{"compound": "tantalum(III) nitride (TaN)", "space_group": "#187", "system": "diffusion of interstitial platinum", "method": "RPBE on r2SCAN geometries", "remark": "not checked against measurements", "ΔE (true interstitial − most stable form, on a host atom's site) [eV]": 1.33}
{"compound": "(101)-oriented alpha-cristobalite SiO₂ with 4.9 Q3 Si-OH surface sites per nm²", "system": "band of the antisymmetric deformation of CH3 bonded to N (the higher in wavenumber of 2 such; one mode per cell) at the reacting site before the step O-Hf(NEtMe)(OH)2* + H2O → O-Hf(OH)3* + HNEtMe (earlier: Hf(NEtMe)4 binds at O-H and loses NEtMe as HNEtMe, then H2O replaces the grafted group's NEtMe with OH, releasing HNEtMe (twice)), A_cell = 1.6 nm²", "method": "r2SCAN+rVV10", "remark": "such values missed their lab check in r2SCAN+rVV10", "harmonic wavenumber [cm-1]": 1500, "harmonic frequency with H replaced by D [cm-1]": 1076}
{"compound": "corundum (aluminium oxide)", "system": "lanthanum–vacancy complex (LaAl–VO), lowest formation energy configuration for each q", "method": "r2SCAN", "remark": "not checked against measurements", "transition level ε(2+/+) measured from the VBM [eV]": 3.37, "pressure coefficient of the (+2/+1) transition level relative to the valence band maximum [meV/GPa]": -10, "pressure coefficient of the energy separation from the (+2/+1) level up to the CBM [meV/GPa]": 60}
{"compound": "clean (110) surface of tungsten", "system": "Br atom (in Br2Ti; bonded to Ti, and to W of the surface; one of 2 alike) of reacted TiBr4 (split into Br2Ti (on W) and 2 × Br (on W)), coverage = 0.88/nm2", "method": "r2SCAN+rVV10", "remark": "other products may be lower", "d_Br-Ti [Å]": 2.50, "bromine–tungsten bond distance to the surface [Å]": 2.72, "height relative to the topmost heavy atom of the surface before adsorption [Å]": 2.8}
{"compound": "the gas-phase ligand exchange MoO2Br2 + Ga(CH3)3 → MoO2(CH3)Br + Ga(CH3)2Br", "method": "ωB97M-V//ωB97X-D3(BJ)", "remark": "not checked against measurements", "enthalpy of reaction at 298 K [kJ mol⁻¹]": -38.2, "reaction free energy ΔG at 100 °C and 1 bar [kJ mol⁻¹]": -42.2, "reaction free energy ΔG at 200 °C and 1 bar [kJ mol⁻¹]": -43.7, "reaction free energy ΔG at 300 °C and 1 bar [kJ mol⁻¹]": -45.3, "reaction free energy ΔG at 400 °C and 1 bar [kJ mol⁻¹]": -47.0}
{"compound": "β-gallia", "space_group": "#12", "system": "substitutional beryllium impurity at the gallium site (BeGa), charge +1, spin 1, on the Ga site with 4 O at a mean 1.84 Å, about C1 symmetry, nucleus: O with 1 Be at 1.79 Å and 2 Ga at 2.15 to 2.18 Å, with the most spin", "method": "r2SCAN on HSE06 geometries", "remark": "a lower, rearranged state exists; in a test radical the isotropic part was over 25% off the all-electron value", "¹⁷O hyperfine coupling (Axx + Ayy + Azz)/3 [MHz]": -52.7, "anisotropic part b of the ¹⁷O hyperfine interaction (A∥ = a_iso + 2b) [MHz]": -60.7}
{"compound": "amorphous ternary oxide containing indium and gallium in a mole ratio of 1 to 5", "system": "O atom (bonded to 3 Ga; 3.65 Å from the defect) at interstitial H (charge +1; as a hydroxyl; nearest metals Ga at 2.4 Å, Ga at 2.5 Å, In at 2.5 Å, Ga at 2.7 Å and Ga at 3.3 Å)", "method": "LAK on r2SCAN geometries", "remark": "such values missed their lab check; a learned potential made the glass", "nuclear quadrupole coupling constant C_Q of ¹⁷O [MHz]": 4.46}
{"compound": "gallium mononitride (GaN)", "system": "beryllium–magnesium complex (BeGa–MgGa), charge -1, spin 1/2, about C1 symmetry, nucleus: Be with 4 N at 1.79 to 1.83 Å, part of the defect, 1.83 Å from the atom with the most spin", "method": "DD-PBE0 on HSE06 geometries", "⁹Be isotropic hyperfine interaction constant a [MHz]": 4.35, "dipolar hyperfine coupling constant T of ⁹Be (A∥ = a_iso + 2T) [MHz]": -0.90, "beryllium-9 nuclear quadrupole coupling constant (NQCC) [MHz]": 0.40, "site spin magnetisation (Voronoi-cell integration) [electrons]": -0.003}